| Crystal | Case | Method | Remark | Energy of the crystal that it was cut from relative to the bulk wurtzite (P63mc) phase [meV per cation] |
|---|---|---|---|---|
| a free-standing (100) film of 8 cation layers cut from rock salt (Fm-3m) AlN | 2×2 cell, with 3 H2O taken up on each face per 32 Å² cell | LDA on r2SCAN+rVV10 geometries | not checked against measurements | 188.1 |